formula, symmetry, system, theory, remark, result
HfPt4Se9Te, P3m1, +2.4% biaxial strain in the (0001) plane, rMS-RPBEl, -, density of states within about 0.4 eV of the Fermi level 0.257 states/eV per atom
ordered Cd0.25Hg0.5Zn0.25S, P3m1, -, PBEsol, doubtful: the gap is so narrow that the bands may be inverted, hole mass (harmonic mean over directions) 0.112 m_e
Ag2AuTlTiSe4, P-42m, -, PBEsol, -, static permittivity 10.4
Co4In3Ge, Pmmm, -, HSEsol, -, net moment 0.60 μB per atom
Sc2InN3, P-3m1, ε_biax = -1.2% in the (0001) plane, TM, -, "energy relative to the unstrained cell 5.483 meV/atom; mean in-plane stress, positive in tension -5.774 GPa"
TaNb2Au6Pb3, Cmmm, -, HSE06, -, density of states within about 0.4 eV of the Fermi level 0.490 states/eV per atom
Ag2AlBS4, I-4, ε_biax = +0.75% in the (001) plane, PBEsol, -, static permittivity 9.2
Ru3Ga, Fm-3m, on the lattice of Fe3Ga, PBEsol, -, lowest optical phonon at the zone centre (negative if imaginary) 284.2 cm⁻¹
SrPtCu, P-6m2, -, r2SCAN, -, volume 22.4 Å³ per atom
Li3InAl2Te6, I-4, -, SCAN, -, calculated band gap 2.21 eV
Bi3SbS4Br4, P1, -, rVV10, without LO-TO splitting, top optical phonon 291 cm⁻¹
IrPtCu2Al4, P3m1, -, PET-OMat-S (machine-learned potential), -, elastic constant C44 50.40 GPa; Poisson's ratio (Hill average) 0.350; longitudinal speed of sound in a polycrystal 4.918 km/s; transverse speed of sound in a polycrystal 2.365 km/s; elastic Debye temperature 321.9 K
MgNiP, P4/nmm, -, HSE06, -, calculated band gap 0.00 eV
SrLaN4, C2, -, r2SCAN, -, lattice constant a 6.685 Å; lattice constant b 4.122 Å; lattice constant c 6.712 Å; density 5.223 g/cm³; mean distance to the nearest neighbour 1.649 Å; β of the conventional cell 103.8 °
Cd3Al2GaSb3Te3, Cm, -, HSE06, -, mean distance from Al to its 4 nearest neighbours 2.689 Å; mean distance from Ga to its 4 nearest neighbours 2.689 Å
TiVGe, P-62m, -, PBEsol, -, density of states within about 0.2 eV of the Fermi level 1.047 states/eV per atom; spin polarisation near the Fermi level 42.95 %; shear modulus (Hill average) 67.41 GPa; Young's modulus (Hill average) 177.7 GPa; largest spin moment on one atom 0.531 μB; energy relative to the P4/nmm structure 101.0 meV/atom
CaAgBi, P6_3mc, -, r2SCAN, -, volume 26.6 Å³ per atom
Ag2InBSe4, I-4, -, WC, doubtful: it includes the strain energy of another functional's geometry, energy of formation -0.20 eV per atom
ordered Hf0.5Zr0.5GeO4, Cmmm, -, PET-MAD-S 1.6 (machine-learned potential), -, volume 11.0 Å³ per atom
Ni6BSi2, P-62m, -, HSE06, -, density of states within about 0.2 eV of the Fermi level 0.302 states/eV per atom
BaZnGa3, I4mm, -, PBEsol, -, elastic constant C33 90.21 GPa; elastic constant C44 45.28 GPa; Poisson's ratio (Hill average) 0.234; longitudinal speed of sound in a polycrystal 3.984 km/s; transverse speed of sound in a polycrystal 2.349 km/s; elastic Debye temperature 279.0 K
Nb4AsP3, C2, +1.5% biaxial strain in the (001) plane, HSE12s, -, volume 16.4 Å³ per atom
SnSi2Ge3, P3m1, -, GFN1-xTB (tight binding), -, volume 24.5 Å³ per atom
black P, -, -0.75% [100] uniaxial strain, HSE06+D3(BJ), -, lowest optical phonon at the zone centre (negative if imaginary) 77.83 cm⁻¹